Calculated properties

InAl5P6 (space group P3m1); r²SCAN; direction-averaged hole mass m$_h$ (harmonic mean): 0.403 m_e
In4Se3S, sheet; PBE+D3(BJ); direction-averaged hole mass m$_h$ (harmonic mean): 3.796 m_e
sodium bismuth titanate (space group I-42m); GGA-PBEsol (remark: doubtful); direction-averaged hole mass m$_h$ (harmonic mean): 1.985 m_e
tetragonal strontium titanate, -1% biaxial strain in the (001) plane; GLLB-SC (remark: doubtful); direction-averaged hole mass m$_h$ (harmonic mean): 1.984 m_e
HfNF (space group F-43m); LDA (remark: doubtful); direction-averaged hole mass m$_h$ (harmonic mean): 1.087 m_e
barium indium niobate (space group P4/mmm), +1% biaxial strain in the (001) plane; revPBE (remark: doubtful); direction-averaged hole mass m$_h$ (harmonic mean): 0.677 m_e
ordered Sc$_{0.5}$Ga$_{0.5}$N (space group Cm); RPBE (remark: doubtful); direction-averaged hole mass m$_h$ (harmonic mean): 0.789 m_e
LaSc2LuO6 (space group R3); GGA-PBEsol (remark: doubtful); direction-averaged hole mass m$_h$ (harmonic mean): 2.265 m_e
FeO$_3$Sb (space group R3m), +1.5% uniaxial strain along [0001]; r²SCAN; direction-averaged hole mass m$_h$ (harmonic mean): 1.396 m_e; maximum spin magnetic moment on a single atom: 3.978 Bohr magnetons; total energy per atom referenced to zero strain: 0.932 meV atom⁻¹; uniaxial stress (tension positive): 1.782 GPa
ordered In$_{0.5}$Ga$_{0.5}$S (space group Pmn2$_1$); GGA-PBEsol; direction-averaged hole mass m$_h$ (harmonic mean): 0.436 m_e; G$_{Hill}$: 25.54 GPa; polycrystalline Young's modulus (Hill): 61.92 GPa; VRH Poisson's ratio: 0.212; polycrystalline longitudinal elastic wave velocity v$_l$: 3.796 km/s
rutile zinc fluoride (space group P4$_2$/mnm); optB88-vdW (remark: doubtful); direction-averaged hole mass m$_h$ (harmonic mean): 3.021 m_e
BaSrF2Cl2 (space group Imma), +0.75% uniaxial strain along [001]; GGA-PBE; direction-averaged hole mass m$_h$ (harmonic mean): 1.545 m_e; total energy per atom referenced to zero strain: 0.090 meV atom⁻¹; uniaxial stress (tension positive): 0.253 GPa
Ba2ZrTiO6 (space group Amm2); GLLB-SC (remark: doubtful); direction-averaged hole mass m$_h$ (harmonic mean): 1.639 m_e
AgCl$_6$K$_4$Na (space group Cmmm); revPBE+D3(BJ) (remark: doubtful); direction-averaged hole mass m$_h$ (harmonic mean): 1.941 m_e
β-NOTa (space group P2$_1$/c), -3.6% uniaxial strain along [001], other dimensions held; r²SCAN (remark: doubtful); direction-averaged hole mass m$_h$ (harmonic mean): 1.302 m_e
GeMg$_2$O$_6$Sn (space group R3); GGA-PBE; direction-averaged hole mass m$_h$ (harmonic mean): 1.912 m_e
ordered W$_{0.5}$Mo$_{0.5}$S$_2$ (space group P-6m2); rev-vdW-DF2 (remark: doubtful); direction-averaged hole mass m$_h$ (harmonic mean): 0.732 m_e
La4N2S3 (space group Pnnm); vdW-DF-cx; direction-averaged hole mass m$_h$ (harmonic mean): 1.148 m_e
O$_9$Pb$_3$Ti$_2$Zr (space group Pm), -1% uniaxial strain along [010]; GGA-PBE (remark: doubtful); direction-averaged hole mass m$_h$ (harmonic mean): 0.522 m_e
ordered Sn$_{0.125}$Si$_{0.875}$C (space group Cm), -3% uniaxial strain along [001]; GGA-PBE; direction-averaged hole mass m$_h$ (harmonic mean): 1.243 m_e; total energy per atom referenced to zero strain: 13.14 meV atom⁻¹; uniaxial stress (tension positive): -12.54 GPa
NaScSn2O6 (space group C2/m); GGA-PBE; direction-averaged hole mass m$_h$ (harmonic mean): 2.610 m_e
calcium zirconate (space group P4mm); GGA-PBEsol (remark: doubtful); direction-averaged hole mass m$_h$ (harmonic mean): 1.605 m_e
GeO$_6$SiSn$_2$ (space group R3); GGA-PBE; direction-averaged hole mass m$_h$ (harmonic mean): 0.488 m_e
cubic indium germanate; revPBE; direction-averaged hole mass m$_h$ (harmonic mean): 1.875 m_e
BrCl$_2$Cs$_3$ (space group Immm), -3.6% uniaxial strain along [100], other dimensions held; vdW-DF-cx (remark: doubtful); direction-averaged hole mass m$_h$ (harmonic mean): 1.652 m_e
yttrium oxychloride (space group Cmme), on the lattice of NdOCl; r2SCAN+rVV10 (remark: doubtful); direction-averaged hole mass m$_h$ (harmonic mean): 1.003 m_e
zinc-blende CdS (space group F-43m), at 2 GPa; GGA-PBE; direction-averaged hole mass m$_h$ (harmonic mean): 0.295 m_e [measured: CdS (phase not stated) at ambient pressure: hole mass = 0.8 m_e (weighted average)]
KLaO$_6$Sn$_2$ (space group I-42m), -2.25% biaxial strain in the (001) plane, other dimensions held; GGA-PBEsol (remark: doubtful); direction-averaged hole mass m$_h$ (harmonic mean): 1.401 m_e
BST50 (space group P4/mmm), -0.5% biaxial strain in the (110) plane; r²SCAN (remark: doubtful); direction-averaged hole mass m$_h$ (harmonic mean): 1.185 m_e
Al$_4$Bi$_2$O$_9$ (space group Pbam), -1% uniaxial strain along [010]; GGA-PBE; direction-averaged hole mass m$_h$ (harmonic mean): 2.228 m_e; total energy per atom referenced to zero strain: 0.558 meV atom⁻¹; uniaxial stress (tension positive): -1.427 GPa
ordered MoS$_{0.5}$Se$_{1.5}$ (space group P3m1); PBE+D3(BJ); direction-averaged hole mass m$_h$ (harmonic mean): 1.128 m_e
ordered Mg$_{0.25}$Zn$_{0.75}$O (space group P3m1), -1.5% biaxial strain in the (10-10) plane; GGA-PBE; direction-averaged hole mass m$_h$ (harmonic mean): 0.819 m_e; total energy per atom referenced to zero strain: 3.396 meV atom⁻¹; mean biaxial stress (tension positive): -2.649 GPa